DFT results

Mg2TaRh5B2 (P4/mbm) by DFT-r2SCAN => volume-specific absorption cross-section σ_abs/V of a small sphere in H₂O (400–700 nm) 12 μm²/μm³, volume-specific absorption cross-section σ_abs/V of a small sphere in H₂O (700–1350 nm) 6.3 μm²/μm³